Computed values

Calculations on GaAl$_{4}$PAs$_{4}$ [R3m] (biaxially strained by -2% in the (0001) plane) with r2SCAN (remark: without LO-TO splitting) yield a highest optical phonon frequency at Γ of 451 1/cm.